1. ScHf2Pt2 (P4/mbm): r²SCAN lattice constant a 7.571 Å, lattice constant c 3.400 Å
2. monoclinic YS<sub>2</sub> (C2/m, monoclinic): r²SCAN lattice constant a 8.835 Å, lattice constant b 4.282 Å, lattice constant c 7.324 Å